a free-standing (111) film of 5 cation layers cut from polar orthorhombic (Pca21) HfO2 (polar axis c, with 4 × (O replaced by NH) on each face per 45 Å² cell) was studied in r2SCAN+rVV10 (remark: not checked against measurements), where its average M–N_4c bond length on the negative polar face equals 2.12 Å and its average Bader charge of 4-fold cation-coordinated nitrogen at the negatively polarized surface equals -1.68 e.